Calculated properties

1. C2PtSi2Sn (Imm2, No. 44), -1% strain applied along the [100] axis: PET-OMat-S (machine-learned potential) elastic strain energy 1.304 meV per atom, applied uniaxial stress (σ > 0 for tension) -2.949 GPa